Computed values

When Mg2Ir2Ga3 in C2/m, monoclinic is calculated with DFT-PBEsol, the volume is 17 Å³ per atom.
When K2CAs2 in C2/m, monoclinic is calculated with DFT-HSE06, the density is 2.475 g/cm³, the mean distance to the nearest neighbour is 2.273 Å, the lattice constant a is 7.082 Å, the lattice constant b is 6.919 Å, the lattice constant c is 6.899 Å and the β of the conventional cell is 107.7 °.
When corundum-type In2O3 in R-3c, rhombohedral is calculated with HLE16 (remark: doubtful), the hole mass (harmonic mean over directions) is 2.080 m_e.
When MgMn2Pt9 in P4/mmm, tetragonal is calculated with SOGGA, the density of states within about 0.4 eV of the Fermi level is 0.772 states/eV per atom, the spin polarisation near the Fermi level is 22.37 % and the largest spin moment on one atom is 3.613 μB.
We ran MN15-L on HfSn2S6 in P-31m, trigonal and found that its calculated smallest direct gap is 1.530 eV.
When Cs3O4F in I4/mmm is calculated with SevenNet-0 (machine-learned potential), the volume is 26 Å³ per atom.
We ran DD-RSH-CAM on C6H6Cl6FeO9Ru2 in P-1, triclinic and found that its largest spin moment on one atom is 3.673 μB.
When TaNbW6 in P4/mmm, tetragonal (ε_biax = +2% in the (001) plane) is calculated with DFT-r2SCAN, the calculated band gap is 0.0 eV.